First-principles data

| crystal | space group | case | functional | remark | result |
|---|---|---|---|---|---|
| cubic gallium phosphide | No. 216 | As_Ga substitutional defect at a 30° Shockley partial with P core, Burgers vector 1/6⟨112⟩, line along ⟨110⟩, glide plane (111), core structure: glide set, with its core atoms paired along the line, one defect per 15.4 Å of line | DFT-r2SCAN | - | distance from As to its nearest atom (at the core, charge 0) 2.42 Å; Löwdin charge of As (at the core, charge 0) 0.24 e; distance of its best site from the core's centre (charge 0) 1.6 Å; excess Voronoi volume of its best site in the clean core (charge 0) 9.5 % |
| hexagonal titanium | No. 194 | arsenic on a titanium site at an I2-type (0001) stacking fault | DFT-r2SCAN | this method probably overstates the magnetism | distance from As to its nearest atom (on the site nearest the fault plane) 2.833 Å; distance from As to its nearest atom (far from the fault) 2.825 Å; relaxation volume (far from the fault) -5.9 Å³ |